transition-state theory on optB88-vdW//r²SCAN+rVV10 (no better than guessing on published processes) run on bare W(110) surface relative to amorphous SiO₂ with 4.1 OH nm⁻², initial uptake of (ethylcyclopentadienyl)(pyrrolyl)ruthenium with no inhibitor, precursor at 10 Pa (remark: r2SCAN+rVV10 missed its lab check on sticking probabilities; first steps on ideal surfaces, not a film's selectivity; one patch of a glass that a learned potential made; the slab has a lower form; this approach missed its lab check on selectivity; uptake on SiO2 is rough; uptake on W(110) may be too high) finished: log10 of the uptake selectivity for W(110) over SiO₂ (ratio of rates) at 150 °C = 0.0, log10 of the uptake selectivity for W(110) over SiO₂ (ratio of rates) at 350 °C = 2.1